Formula & Space group & Case & Method & Remark & Result \\
\hline
Al$_{2}$MgBa & C2/m, no. 12 & - & r2SCAN & - & mean atomic volume 29.8 Å³/atom \\
Ga5Al3As8 & R3m & Pb substituting for Al (site 2 of 3), 1 in 9 & PBEsol+D3 & doubtful & total magnetic moment per cell 0.000 Bohr magnetons; largest local magnetic moment (spin contribution) 0.000 Bohr magnetons \\
GaCuV$_{2}$ & P2$_{1}$/m, no. 11 & - & r2SCAN & - & formation energy from the elements -0.12 eV per atom \\
Ni$_{6}$Sc$_{2}$Si(0001) slab & P$\bar{3}$m1, no. 164 & 15.9-Å-thick slab & SG4 & doubtful: it includes the strain energy of another functional's geometry & surface energy γ 1.85 J m-2 \\